With r²SCAN, we obtain for an In atom (bonded to 5 O; 3.54 Å from the defect) at an O vacancy holding two H (charge +2; as one H on metal and a hydroxyl; the missing O was bonded to 1 In and 3 Zn; nearest metals Zn at 1.9 Å, In at 1.9 Å, Zn at 2.0 Å, Zn at 3.1 Å and Zn at 3.2 Å) in amorphous InGaZnO4 of low density (4.75 g/cm³) (remark: such values missed their lab check, which had only other elements; a learned potential made the glass) a quadrupole coupling C_Q of ¹¹⁵In of 247 MHz and a field-gradient asymmetry η of 0.82.